Calculated properties

According to r2SCAN+rVV10, (C12H10O4N2)Cl2 (space group C2) has a Bader volume averaged over C sites of 8.9 Å³, a Bader volume averaged over H sites of 3.9 Å³, a Bader volume averaged over O sites of 17.0 Å³, a Bader volume averaged over N sites of 13.8 Å³ and a Bader volume averaged over Cl sites of 34.1 Å³.
According to r2SCAN+rVV10, MnSn2SbSe5 (space group Cmc21) has a Bader volume averaged over Mn sites of 12.8 Å³, a Bader volume averaged over Sn sites of 24.8 Å³, a Bader volume averaged over Sb sites of 23.8 Å³ and a Bader volume averaged over Se sites of 28.8 Å³.
According to r²SCAN, Ti5CrRu6 (space group Immm) has a Bader volume averaged over Ti sites of 9.0 Å³, a Bader volume averaged over Cr sites of 10.6 Å³ and a Bader volume averaged over Ru sites of 19.2 Å³.
At the r²SCAN level, HfTiSnC (space group P-6m2) shows a Bader volume averaged over Hf sites of 13.6 Å³, a Bader volume averaged over Ti sites of 10.1 Å³, a Bader volume averaged over Sn sites of 26.8 Å³ and a Bader volume averaged over C sites of 14.1 Å³.
At the r2SCAN+U level, Mn3Sn2V(PO4)6 (space group R3) shows a Bader volume averaged over Mn sites of 9.4 Å³, a Bader volume averaged over Sn sites of 15.9 Å³, a Bader volume averaged over V sites of 6.6 Å³, a Bader volume averaged over P sites of 2.8 Å³ and a Bader volume averaged over O sites of 15.3 Å³.
At the r²SCAN level, Zr5MnFe4 (space group P4/mmm) shows a Bader volume averaged over Zr sites of 15.0 Å³, a Bader volume averaged over Mn sites of 19.9 Å³ and a Bader volume averaged over Fe sites of 18.2 Å³.
At the r²SCAN level, Be2SnSiAs4 (space group I-4) shows a Bader volume averaged over Be sites of 2.7 Å³, a Bader volume averaged over Sn sites of 23.1 Å³, a Bader volume averaged over Si sites of 14.0 Å³ and a Bader volume averaged over As sites of 30.5 Å³.
At the r2SCAN+U+rVV10 level, RbTl2MnBr6 (space group P1) shows a Bader volume averaged over Rb sites of 28.8 Å³, a Bader volume averaged over Tl sites of 32.3 Å³, a Bader volume averaged over Mn sites of 11.0 Å³ and a Bader volume averaged over Br sites of 36.7 Å³.
According to r2SCAN+rVV10, C7H3BrFNO3 (space group P2_1) has a Bader volume averaged over C sites of 9.5 Å³, a Bader volume averaged over H sites of 5.3 Å³, a Bader volume averaged over O sites of 16.5 Å³, a Bader volume averaged over N sites of 6.7 Å³, a Bader volume averaged over Br sites of 35.1 Å³ and a Bader volume averaged over F sites of 15.6 Å³.
At the r²SCAN level, CoIrAl2 (space group P4/mmm) shows a Bader volume averaged over Co sites of 16.1 Å³, a Bader volume averaged over Ir sites of 25.1 Å³ and a Bader volume averaged over Al sites of 4.7 Å³.
At the r²SCAN level, BaLa2Mg2In2 (space group R-3m) shows a Bader volume averaged over Ba sites of 33.6 Å³, a Bader volume averaged over La sites of 30.0 Å³, a Bader volume averaged over Mg sites of 13.5 Å³ and a Bader volume averaged over In sites of 55.4 Å³.
At the r²SCAN level, CuAg8 (space group C2/m) shows a Bader volume averaged over Cu sites of 13.4 Å³ and a Bader volume averaged over Ag sites of 17.1 Å³.